Q: What does r2SCAN give for trigonal Al4In2N3As3 (space group P3m1, No. 156) (on the lattice of Ga2Al4N3As3)?
A: The calculated band gap is 0.0 eV.

Q: What does HSE06 give for orthorhombic IrAsS (space group Pca21, No. 29)?
A: The calculated band gap is 2.2 eV.

Measurements on unstrained IrCeSi3 (I4mm) find a band gap of 0 eV (a metal, no gap).
Task: estimate the LDA (VWN) result for tetragonal IrCeSi3 (space group I4mm, No. 107) (on the lattice of LuIrSi3).
Answer: calculated band gap 0.0 eV

Task: estimate the HISS result for Hg3ZnS3Te (space group Pm).
Answer: calculated band gap 1.0 eV